| Compound | Case | Functional | Remark | C 1s BE (vs. E_vac of the adsorbate-free surface, one-point calibration to experiment) [eV] |
|---|---|---|---|---|
| amorphous SiO2 surface with OH at an areal density of 4.1 nm⁻² | C atom (in a molecule with no bond to the surface; bonded to 3 H and C) of intact adsorbed EtCOOH, coverage 0.69 per nm² | PBEsol ΔSCF on r²SCAN+rVV10 geometries | its lab check passed, but had no case like this; one small patch, and a learned potential made the glass; the surface is metastable, as it has a lower form | 289.92 |